Simulation summary

At the r2SCAN meta-GGA level, a La substitutional on B (LaB) in zinc-blende BP (spin-1/2 defect with net charge +1, La in an off-center position) (remark: rough, as its electronic state depends on the k-points) shows a lanthanum–phosphorus separation (2 closest P atoms neighbouring La or its initial position) of 2.53 Å, a lanthanum–phosphorus separation (3rd closest P atom neighbouring La or its initial position) of 2.62 Å, a La–P distance (4th nearest P among the neighbors of La and of its original site) of 2.73 Å and a closest La···B contact distance among B atoms adjacent to La or to its site before relaxation of 2.77 Å.

According to r²SCAN ΔSCF on HSE06 geometries, an N atom (bonded to 3 Ga at 1.84 to 1.87 Å; 2.0 Å from the defect's centre; 4.2 Å into the GaN from the interface at the Ga face (0001) of GaN) at a Ga vacancy (charge +2; spin moment 1 μB; 3.4 Å into the GaN from the interface at the Ga face (0001) of GaN) in a stack of Al2O3/GaN(0001) interface (remark: atoms' shifts narrowly missed their lab check; one small model of the interface; the glass has partly ordered; the mean of any spin-split line; includes a wider rearrangement of the stack; atoms move off their sites; not converged with the cell's size) has a change in the same atom's N 1s binding energy on introducing the defect of -1.24 eV.

According to r²SCAN+rVV10, tetragonal (P42/nmc) HfO2 with Sr on 6.25% of the cation sites and W on 6.25% of the cation sites (stress-free, one quasi-random Hf28Sr2W2O64 cell) (remark: not checked against measurements; the tetragonal cell is distorted, and is tetragonal only on average) has a tr(ε_∞)/3 of 4.77.

At the r²SCAN+rVV10 level, a C atom (bonded to 3 H and N; one of 2 alike) of intact adsorbed SiH3(NMe2) on Mo(110)-(2×1)-O (θ = 1/2, 3-fold hollow sites) (adsorption density 0.89 nm⁻²) (remark: at best metastable, as a reacted form is lower) shows a minimum C–H bond length of 1.09 Å, a max. C-H bond distance of 1.10 Å, a C–N bond length of 1.46 Å and a vertical distance above the highest heavy atom of the adsorbate-free surface of 2.9 Å.

At the HSE06 hybrid DFT level, a S substitutional on O (SO) in cubic La2O3 (using elemental reference phases for the atomic chemical potentials) (remark: an unsure finite-size correction; not checked against measurements) shows a formation energy (charge +6, Fermi level at VBM) of -6.21 eV.

According to r²SCAN on HSE06 geometries, a Mg substitutional on Hf paired with a Sr substitutional on Hf (MgHf–SrHf) in HfZrO4 [Pc, No. 7] (polar orthorhombic phase, Hf and Zr in alternate (001) planes, charge -1, spin 1/2, about C1 symmetry, nucleus: Sr with 7 O at 2.32 to 2.49 Å, part of the defect, 3.2 Å from the atom with the most spin) (remark: this charge is never the stable one; the isotropic part lacks core polarization) has an isotropic ⁸⁷Sr hyperfine coupling constant of -12.3 MHz and a ⁸⁷Sr anisotropic hyperfine coupling b (A∥ = a + 2b) of -3.63 MHz.

At the DD-RSH-CAM level, Au on Mo's site in 2H-MoSe2 [P63/mmc] shows a closest gold–selenium distance, charge state +1 of 2.47 Å, an Au dopant offset from the lattice site at q = +1 of 0.56 Å, a closest gold–selenium distance, charge state 0 of 2.47 Å, an Au dopant offset from the lattice site at q = 0 of 0.59 Å, a closest gold–selenium distance, charge state -1 of 2.46 Å and an Au dopant offset from the lattice site at q = -1 of 0.57 Å.

According to HSE06 on r²SCAN geometries, a Zn atom (bonded to 5 O; 3.94 Å from the defect) at an O vacancy (charge 0; the missing O was bonded to 1 Ga and 2 Zn; nearest metals Ga at 1.5 Å, Zn at 1.7 Å, Zn at 2.2 Å, Zn at 3.1 Å and Zn at 3.2 Å) in a-InGaZnO (In:Ga:Zn = 1:1:4) (remark: such values missed their lab check; a learned potential made the glass) has a ⁶⁷Zn NQCC (C_Q) of -28.9 MHz.

At the HSE06 on r²SCAN geometries level, a single interstitial Y atom in a-Ta2O5 (q = +3, midgap Fermi level, mean over the most stable site in each supercell) (remark: not checked against measurements; a learned potential made the glass) shows an incorporation energy relative to an isolated Y atom of -11.83 eV.

According to PBEsol on r²SCAN+rVV10 geometries, a freestanding (110)-oriented cubic Fm-3m ZrO2 thin film with a thickness of 8 cation layers (H2O adsorbed on both faces, 3 per 36 Å² on each) (remark: not checked against measurements; the film left that phase as it relaxed, and what it became depends on the search) has a slab energy in excess of the bulk crystal and free H2O at 0 K, divided by the total area of both surfaces of -0.632 J/m^2 and an energy above the monoclinic bulk (space group P21/c), with H2O referenced to the free molecule at 0 K of -36.8 meV per cation.

At the r²SCAN+rVV10 level, a shorted capacitor of polar (Pca21) Hf0.5Zr0.5O2 (111) between Pt(111) electrodes (6 cation planes thick, ordered alloy, fcc Pt strained to fit the film, abrupt single-domain model, polarization counted from cubic fluorite, with 1/2 H added for each outermost cation at its top interface, polarized toward the top interface, planes counted from the interface that the polarization points away from) (remark: not checked against measurements; an electrode reconstructed) shows a layer-resolved out-of-plane cation–anion polar shift (cation layer 1) of 0.12 Å, a layer-resolved out-of-plane cation–anion polar shift (cation layer 2) of 0.16 Å, a layer-resolved out-of-plane cation–anion polar shift (cation layer 3) of 0.16 Å, a layer-resolved out-of-plane cation–anion polar shift (cation layer 4) of 0.16 Å, a layer-resolved out-of-plane cation–anion polar shift (cation layer 5) of 0.16 Å and a layer-resolved out-of-plane cation–anion polar shift (cation layer 6) of 0.25 Å.

At the PBEsol ΔSCF on r²SCAN+rVV10 geometries level, a Si atom (bonded to 3 Co of the surface) of reacted SiI4 (split into Si (on Co) and 4 × I (on Co)) on pristine Co(0001) (adsorption density 1.19 nm⁻²) (remark: not checked against measurements; other products may be lower) shows a shift in Si 2p3/2 core ionisation energy (binding energy plus adsorbate-free surface work function) relative to silicon attached to 4 I in SiI4 gas of -4.39 eV.

At the HSE06-D3(BJ) on r²SCAN+rVV10 geometries level, one Xe atom on free-standing graphene with a 16-atom hole (four rings, fused as in pyrene) whose 10 rim atoms are replaced by O (remark: r2SCAN+rVV10 missed its lab check on the few such cases measured) shows a physisorption binding energy E_b (negative for a bound state) of -0.181 eV.

According to r²SCAN on r²SCAN+rVV10 geometries, intact adsorbed Hf(NEtMe)4 on hydroxylated monoclinic HfO2(-111), with 2.3 terminal OH, 2.3 bridging OH and 2.3 H2O per nm² (coverage 0.76 per nm²) (remark: at best metastable, as a reacted form is lower; a bond of the surface opens) has an adsorbate-induced VL shift vs. the surface before adsorption of -0.24 eV.

According to HSE06 hybrid DFT, Cd on Ga's site next to Zn on Ga's site in wurtzite GaN [P63mc] (charge -1, spin 1/2, about C1 symmetry, nucleus: Ga with 4 N at 1.92 to 1.95 Å, 1.92 Å from the atom with the most spin) (remark: the isotropic part lacks core polarization) has a gallium-69 hyperfine parameter along the principal axis of weakest coupling of -81.5 MHz, a ⁶⁹Ga principal hyperfine coupling constant (second largest in magnitude) of -84.7 MHz and a gallium-69 hyperfine parameter along the principal axis of strongest coupling of -88.7 MHz.

At the r²SCAN+rVV10 on rev-vdW-DF2 geometries level, an ordered monolayer of the sulfonic acid C4H10O3S (R-SO3H → RSO3* + H*, R = butyl, H* on a surface anion) on bare tetragonal SrTiO3(001), TiO2-ended (remark: not checked against measurements; a small difference, which magnifies errors) shows a ΔE_rxn per additional molecule for a coverage change from 2.20 to 3.30 nm⁻² (exothermic if negative) of -3.4 eV and a ΔE_rxn per additional molecule for a coverage change from 3.30 to 4.95 nm⁻² (exothermic if negative) of -1.0 eV.